When Ga3PAs2 (#44) is calculated with SevenNet-l3i5 (machine-learned potential) (remark: without LO-TO splitting), the ω_max(Γ) is 331 cm^-1.

When Ca2ZnAs2 (I4/mmm) is calculated with PBE+D3(BJ) (remark: without LO-TO splitting), the ω_max(Γ) is 331 cm^-1.